First-principles data

Crystal	Symmetry	System	Method	Remark	Result
interstitially incorporated W in amorphous LaAlO₃	-	average of the lowest-energy sites of the cells	PBEsol on r²SCAN geometries	not checked against measurements; a learned potential made the glass	transition level above valence band (+6/+4) 1.77 eV; transition level above valence band (+4/+3) 2.25 eV; transition level above valence band (+3/+2) 2.69 eV; transition level above valence band (+2/0) 2.75 eV
non-crystalline In–Ga–Zn oxide with [In]:[Ga]:[Zn] = 2:1:3	-	Zn atom (bonded to 4 O; 2.37 Å from the defect) at interstitial H (charge -1; as a hydroxyl; nearest metals Zn at 2.3 Å, Zn at 2.4 Å, Zn at 2.5 Å, Zn at 2.6 Å and In at 2.8 Å)	r²SCAN	such values missed their lab check; a learned potential made the glass; metals trap two of the electrons, and in HSE06 such forms are almost never as stable as charge +1; includes a lasting rearrangement of the glass	quadrupole coupling C_Q of ⁶⁷Zn 25.1 MHz; field-gradient asymmetry η 0.65
first transition state in the aqueous cleavage of the Si-O bond of Si(CH2SiH3)(OH)2-OSiH3 (a cluster model of a low-k film or a silane's monolayer) by HF2⁻	-	3 further explicit waters, etchant at 1 mol/L, associative path; at this point: Si-F forms	B3LYP-D4/C-PCM	-	Si-O distance (bond to the leaving group) 1.705 Å; magnitude of the imaginary frequency 112 cm-1; Si-F distance (forming bond) 2.087 Å; angle between the forming bond and the bond to the leaving group 176 degrees
theta-Al₂O₃	-	vacancy–N complex (V(Al)–N(O)), charge +1, spin 1/2, on the Al site with 4 O at a mean 1.77 Å and the O site with 3 Al at a mean 1.83 Å, about C1 symmetry, nucleus: Al with 6 O at 1.85 to 2.00 Å, part of the defect, 2.73 Å from the atom with the most spin	r²SCAN on HSE06 geometries	the isotropic part lacks core polarization	isotropic ²⁷Al hyperfine coupling a -0.01 MHz; axial ²⁷Al hyperfine coupling b (A∥ = a + 2b) 0.75 MHz
Ni₂Si	Pnma, No. 62	Sb in solid solution, rich limits from the elemental reference phases or the onset of spontaneous vacancy formation, neglecting secondary compound phases	r²SCAN	this method missed its lab check; this route is in doubt	equilibrium activation energy of diffusion by Ni vacancies, from its most stable site (Ni-rich) 5.73 eV; equilibrium activation energy of diffusion by Ni vacancies, from its most stable site (Si-rich) 2.57 eV
NbB₂	P6/mmm, No. 191	vacancy-mediated migration of W, Nb-site substitutional–vacancy pair, vacancy also on the Nb site	optB86b-vdW on r²SCAN geometries	not checked against measurements	solute-vacancy binding energy (positive if they attract) 0.16 eV
ordered Mg₀.₅Zn₀.₅O	Pmc2₁, No. 26	Ta-on-Zn substitution, ordered alloy	r²SCAN with HSE06 band edges	a lower state may be missing; an unsure finite-size correction; such peaks were too low in GaN	emission peak if radiative (hole capture at charge +1) 2.34 eV
Al7BN8	Cm	Ru on Al's site, an ordered alloy, on the 4b site with 4 N neighbours at a mean 1.90 Å	HSE06	less sure for a partly filled d or f shell; the host's gap may be too narrow	transition level above valence band (+3/+2) 0.48 eV; transition level below conduction band (+3/+2) 4.56 eV; transition level above valence band (+2/+1) 1.35 eV; transition level below conduction band (+2/+1) 3.69 eV; transition level above valence band (+1/0) 2.30 eV; transition level below conduction band (+1/0) 2.75 eV
Si₂H₆* + F* → SiH₃SiH₂* + HF* over Si/Ti-terminated C54-TiSi₂(131), axes labelled so that a < b < c	-	-	optB88-vdW//rev-vdW-DF2	not checked against measurements; an adsorbate has partly split	reaction energy (each species adsorbed separately) 1.06 eV
beta-Ga₂O₃	-	Mg–Al complex (Mg(Ga)–Al(Ga)), charge 0, spin 1/2, on the Ga site with 6 O at a mean 2.00 Å and the Ga site with 6 O at a mean 2.00 Å, about C1 symmetry, nucleus: Mg with 6 O at 1.97 to 2.17 Å, part of the defect, 2.17 Å from the atom with the most spin	HSE06	the isotropic part lacks core polarization	isotropic ²⁵Mg hyperfine coupling a 1.80 MHz; axial ²⁵Mg hyperfine coupling b (A∥ = a + 2b) -0.26 MHz
HfZrO4	Pc	W on Hf's site next to interstitial H, net spin 2 μB at charge +1 and 1 μB at charge 0, in a metastable form at charge +1	HISS + one-dimensional multiphonon theory with HSE06 coupling	a lower electronic state was found; one vibration describes it poorly; near or past the s-wave limit, so it only shows fast capture; such values missed their lab check badly, and real capture can be far faster	direct multiphonon capture cross-section at 300 K (electron capture at charge +1) 3.3e-13 cm²
reaction Si₂H₆* → SiH₃SiH₂* + H* on Ir(211) precovered with 1.6 hfac per nm²	-	1.82 nm² cell, hfac: hexafluoroacetylacetonate	harmonic transition-state theory on r²SCAN+rVV10//rev-vdW-DF2	the same calculation in rev-vdW-DF2 missed its lab check on clean surfaces' barriers; it may split as it lands	log10 of the forward rate constant in s⁻¹ (200 °C) 10.6; log10 of the forward rate constant in s⁻¹ (300 °C) 10.7; log10 of the forward rate constant in s⁻¹ (400 °C) 10.7
c-BN	-	C interstitial, net charge: -1, unpaired electrons: 1	r²SCAN	-	distance from C to N (the nearest N) 1.31 Å; stretching force constant between C and N (the nearest N) 56.5 eV/Å²; distance from C to B (the 2 nearest B) 1.45 Å; stretching force constant between C and B (the 2 nearest B) 31.8 eV/Å²
a-HfSiO₄	-	reaction Hf-O + HBr → Hf-Br + H-O of one molecule with one Hf-O bond, attack on Hf bonded to 6 O, cleaving one 1.95 Å bond to O that bridges 2 Hf at 107°, site chosen for low product energy	rev-vdW-DF2 on r²SCAN+rVV10 geometries	the same calculation in r2SCAN+rVV10 missed its lab check on reaction energies; a learned potential made the glass; other bonds change too; the search is unsure in glasses with a metal; the molecule splits at another bond first; the attacked bond doesn't fully break	reaction energy (from the free gas and the empty glass, negative if favourable) -1.06 eV
non-crystalline In–Ga–Zn oxide with [In]:[Ga]:[Zn] = 3:1:2	-	Ga atom (neighbours O at 1.86, 1.88, 1.94 and 2.30 Å; nearest metal Ga at 2.97 Å; 1.69 Å from the defect) with the most spin in its sphere at an O vacancy with one H 2.7 Å away (charge 0; as H on metal; the missing O was bonded to 1 In, 1 Ga and 2 Zn; the metals nearest to the vacant site are Ga at 1.7 Å, In at 2.0 Å, Zn at 2.8 Å, Zn at 3.0 Å and Zn at 3.0 Å)	r²SCAN	not checked against measurements; a learned potential made the glass; it may ionize in a larger cell; this method's Ga and In couplings were 30 to 70% too small in two measured radicals; the isotropic part lacks core polarization; this form is never the stable one in HSE06	isotropic ⁶⁹Ga hyperfine coupling 1814 MHz; principal ⁶⁹Ga hyperfine value (smallest in size) 1749 MHz; principal ⁶⁹Ga hyperfine value (middle in size) 1751 MHz; principal ⁶⁹Ga hyperfine value (largest in size) 1941 MHz
diamond cubic Si	-	Te–In complex (Te(Si)–In(Si)), most stable geometry for each charge state	HSE06	-	lowest principal value of the elastic dipole (positive if it expands the crystal) (charge +1, Fermi level at the valence band top) 13.4 eV; middle principal value of the elastic dipole (positive if it expands the crystal) (charge +1, Fermi level at the valence band top) 15.2 eV; highest principal value of the elastic dipole (positive if it expands the crystal) (charge +1, Fermi level at the valence band top) 15.2 eV
zinc-blende ZnS	F-43m	interstitial Al, in the lowest form on its migration path	PBEsol	a rival form or path lies close; not checked against measurements	lowest principal value of the elastic dipole (positive if it expands the crystal) (charge +1, Fermi level at the valence band top) 7.2 eV; middle principal value of the elastic dipole (positive if it expands the crystal) (charge +1, Fermi level at the valence band top) 11.7 eV; highest principal value of the elastic dipole (positive if it expands the crystal) (charge +1, Fermi level at the valence band top) 11.7 eV
SiO₂ on the (0001) and (000-1) surfaces of 4H-SiC	-	O vacancy with added 2 H (charge +2; 1.2 Å into the amorphous SiO2 from the interface at the Si face (0001) of 4H-SiC; nearest its centre are O at 1.2 Å, O at 2.1 Å and Si at 2.2 Å) in a stack	PBEsol on HSE06 geometries	atoms' shifts narrowly missed their lab check; one small model of the interface; the passivant doesn't stay bonded at the defect	initial-state C 1s binding-energy shift caused by the defect (one atom 3.8 Å from the defect's centre, the lower in value of 2 sorts there) 1.02 eV; initial-state C 1s binding-energy shift caused by the defect (one atom 3.8 Å from the defect's centre, the higher in value of 2 sorts there) 1.49 eV; initial-state Si 2p binding-energy shift caused by the defect (one atom 4.1 Å from the defect's centre) 0.46 eV; initial-state C 1s binding-energy shift caused by the defect (one atom 4.3 Å from the defect's centre) 3.19 eV; initial-state Si 2p binding-energy shift caused by the defect (one atom 4.8 Å from the defect's centre) 0.99 eV; initial-state C 1s binding-energy shift caused by the defect (one atom 5.9 Å from the defect's centre) 0.32 eV
Al(CH₃)I₂* → Al(CH₃)I* + I*, Al/Cu-terminated θ-CuAl₂(101)	-	-	rev-vdW-DF2	the saddle has no imaginary mode on a rigid slab; the saddle is mainly another motion than the bond's breaking	Al-I distance in the transition state (breaking bond) 2.87 Å; net Bader charge on the adsorbate in the transition state -0.15 e; zero-point correction to the forward barrier 0.00 eV
α-cristobalite SiO2(101) with 4.9 single silanols per nm²	-	band of the antisymmetric deformation of CH3 bonded to N (the lower in wavenumber of 2 such; one mode per cell) at the reacting site before the step O-Hf(NEtMe)(OH)2* + H2O → O-Hf(OH)3* + HNEtMe (earlier: Hf(NEtMe)4 binds at O-H and loses NEtMe as HNEtMe, then H2O replaces the grafted group's NEtMe with OH, releasing HNEtMe (twice)), 1.6 nm² cell	r²SCAN+rVV10	not checked against measurements	infrared intensity (per cell, field normal to the surface) 2.0 km/mol
HBr on GaN(101̄0) capped by one F per surface Ga and one H per surface N	-	adsorbed without dissociation, 1.01/nm²	RPBE-D3//r²SCAN+rVV10	not checked against measurements	adsorption energy (negative if bound) -0.44 eV
clean (111)A surface of InP with 2×2 reconstruction	-	reaction CCl4(g) → CCl3* + Cl* (dissociative adsorption; CCl3 goes to the P atom and Cl to the In atom) at two bonded surface atoms (bare In and bare P), in-plane supercell area 1.80 nm²	RPBE//r²SCAN+rVV10	not checked against measurements	adsorption energy before reaction (negative if bound) 0.22 eV; reaction energy (from the separated reactants to the product) 0.01 eV
diamond-cubic Ge	Fd-3m	Ga on Ge's site next to S on Ge's site, at the measured lattice, charge 0, spin 1/2, about C3v symmetry, nucleus: Ge with 4 Ge at 2.45 to 2.46 Å, 9.78 Å from the atom with the most spin, mean of 3 alike	r²SCAN on HSE06 geometries	the cell is far too small for this state; sensitive to the k-mesh	net spin on the atom (in its Voronoi cell) 0.004 electrons
amorphous In-Ga oxide (In:Ga = 1:5)	-	Ga atom (neighbours O at 1.77, 1.87, 1.88 and 2.06 Å; nearest metal Ga at 2.95 Å; 2.31 Å from the defect) at an O vacancy (charge +2; the missing O was bonded to 1 In and 2 Ga; nearest metals Ga at 2.1 Å, Ga at 2.3 Å, In at 2.4 Å, Ga at 3.1 Å and Ga at 3.2 Å)	LAK ΔSCF on r²SCAN geometries	not checked against measurements; a learned potential made the glass; includes a lasting rearrangement of the glass; without the cell's charged background, about 0.2 eV higher per unit of positive charge	core-level Ga 2p binding-energy shift (relative to its element's mean in the defect-free film) 0.12 eV
gaseous carbonyl sulfide (COS)	-	C atom (bonded to O and S), isolated molecule	CCSD(T) with a fixed core hole on r²SCAN+rVV10 geometries	-	core-level C 1s binding-energy shift (relative to C bonded to 4 H in gaseous CH4) 4.61 eV
bare Rh(111)	-	band of the bend of CH bonded to two C and Co (mixed with the C-C stretch of CH bonded to two C and Co; the highest in wavenumber of 6 such; 2 modes per cell) at the reacting site after the step CoCp(CO)2 → Co(C5H5)(CO)* + CO*, 1.0 nm² cell	rev-vdW-DF2	not checked against measurements; the product may have lower forms	infrared intensity (per cell, field normal to the surface) 0.3 km/mol
amorphous In-Ga-Zn oxide (In:Ga:Zn = 1:3:6)	-	Ga atom (bonded to 4 O at 1.82 to 1.90 Å), defect-free, quenched sample 7	HSE06 on r²SCAN geometries	such values missed their lab check; a learned potential made the glass	quadrupole coupling C_Q of ⁷¹Ga 18.8 MHz
amorphous GaZnO_x (Ga/Zn = 5/1)	-	H atom (of a hydroxyl; nearest O at 1.054 and 1.44 Å; its O has Ga at 1.83 Å (which has 4 O), Ga at 1.92 Å (3 O)) at interstitial H (charge -1; as a hydroxyl; nearest metals Ga at 2.3 Å, Ga at 2.4 Å, Ga at 2.6 Å, Ga at 2.7 Å and Zn at 3.1 Å)	HSE06 on r²SCAN geometries	such values missed their lab check, which had only other elements; a learned potential made the glass; metals trap two of the electrons	quadrupole coupling C_Q of ²H 0.099 MHz; field-gradient asymmetry η 0.22
an extra Ni atom in porous organosilicate glass (SiCOH) with two methyl groups to three Si	-	charge -1, Fermi level at mid-gap, mean over cells' lowest sites	HSE06 on r²SCAN geometries	not checked against measurements; the glass is a bond-switching model	solution energy (against a free Ni atom) 1.20 eV
BaF2	Fm-3m	fluorite-type structure, in tension along [100], other stresses relaxed	r²SCAN	past the first instability in r2SCAN	true tensile stress (at 17.5% tensile strain) 13.0 GPa; true tensile stress (at 20% tensile strain) 15.1 GPa; true tensile stress (at 22.5% tensile strain) 17.1 GPa; true tensile stress (at 25% tensile strain) 19.1 GPa; true tensile stress (at 27.5% tensile strain) 21.0 GPa; true tensile stress (at 30% tensile strain) 22.8 GPa
amorphous InGaO_x (In/Ga = 1/2)	-	metal with a share of the trapped electrons at interstitial H (charge -1; with two electrons trapped on metals)	LAK on r²SCAN geometries	such values missed their lab check, which had only other elements; a learned potential made the glass; some sites may ionize in a larger cell; some sites aren't minima in HSE06; most sites include a lasting rearrangement of the glass; most sites are probably less stable than at charge +1	size of the quadrupole coupling C_Q of ¹¹⁵In (mean over 40 sites where that is In) 307 MHz; size of the quadrupole coupling C_Q of ¹¹⁵In (lowest of 40 sites where that is In) 116 MHz; size of the quadrupole coupling C_Q of ¹¹⁵In (highest of 40 sites where that is In) 489 MHz; scatter (1σ) of the size of the quadrupole coupling C_Q of ¹¹⁵In (over 40 sites where that is In) 90 MHz; size of the quadrupole coupling C_Q of ¹¹⁵In (mean over the 6 sites where it's bonded to 3 O) 364 MHz; size of the quadrupole coupling C_Q of ¹¹⁵In (mean over the 22 sites where it's bonded to 4 O) 313 MHz
wurtzite-structure ZnO containing 8.33 at.% lithium and 8.33 at.% boron relative to total cations	-	σ = 0, Zn₄₀Li₄B₄O₄₈ SQS (one configuration), lowest path found for P reversal of 48 f.u., no constraint on the path	HSE06 on r²SCAN+rVV10 geometries	not checked against measurements	switching barrier 56.0 meV per formula unit